First-principles data

## substitutional As on Si site 1 of plane 3, with 4 Si nearest neighbors, in sample 14 of an amorphous Ti0.50Si0.50 contact to Si
HSE06 + spin-orbit coupling results
segregation energy with respect to a bulk site: -0.353 eV
ΔSBH for electrons: -0.160 eV

## substitutional B on Si site 1 of plane 5, with 4 Si nearest neighbors, in sample 17 of an amorphous Ti0.50Si0.50 contact to Si
r²SCAN (VASP, relaxed) results
segregation energy with respect to a bulk site: -0.435 eV
ΔSBH for electrons: 0.908 eV
ΔV (doped − undoped): -13.9 Å³

## Al impurity with 4 germanium and 1 silicon neighbors in a cavity of the amorphous Ti0.50(Si,Ge)0.50 overlayer contacting the Si0.5Ge0.5 substrate (site 2 of sample 11)
PET-MAD (a learned potential, unrelaxed) results
segregation energy with respect to a bulk site: 0.3 eV

## In for Si in plane 3 (site 1, with 2 Ge and 2 Si as neighbours) at a contact of amorphous Ti0.62(Si,Ge)0.38 on Si0.5Ge0.5, sample 1
HSE06 + spin-orbit coupling results
segregation energy with respect to a bulk site: -0.439 eV
ΔSBH for electrons: 0.339 eV